Simulation summary

When the bond-breaking step BH₃* → BH₂* + H* on fluorine-precovered rhodium (111), 11.9 F nm⁻² (supercell area of 1.01 nm²) is calculated with harmonic transition-state theory on rev-vdW-DF2 (remark: this method missed its lab check on clean surfaces' barriers; any barrier to entering the layer is left out), the log₁₀ of the reaction probability per gas-surface collision at 300 °C, without blocking by the layer is 0.0.
When the dissociation of adsorbed NH₃ into adsorbed NH₂ and H on CH₂CHCH₂-precovered Mo(321) (2.7 CH₂CHCH₂ per nm²) (supercell area of 1.11 nm²) is calculated with harmonic transition-state theory on optB88-vdW//rev-vdW-DF2 (remark: the same calculation in rev-vdW-DF2 missed its lab check on clean surfaces' barriers; any barrier to entering the layer is left out), the log₁₀ of the reaction probability per gas-surface collision at 300 °C, without blocking by the layer is -1.0.